{"formula": "Sr₂MnRuO₆", "sg": "I4/m, tetragonal", "case": "double counting: fixed, bands: pbesol, kelvin: 600", "xc": "PBEsol+DMFT at 600 K with a fixed double counting", "change in resistivity ρ on lowering the assumed scattering rate from Γ to Γ/10 [%]": 12, "DMFT power factor in the paramagnetic state at 600 K [μW/(cm K²)]": 0.8, "paramagnetic DMFT electronic thermal conductivity at 600 K [W/(m K)]": 3.0}
{"formula": "inverse Heusler Fe₂CoAl", "case": "double counting: fixed, bands: r2scan, kelvin: 600", "xc": "r²SCAN+DMFT at 600 K with a fixed double counting", "change in resistivity ρ on lowering the assumed scattering rate from Γ to Γ/10 [%]": 1, "DMFT power factor in the paramagnetic state at 600 K [μW/(cm K²)]": 1.3, "paramagnetic DMFT electronic thermal conductivity at 600 K [W/(m K)]": 7.3}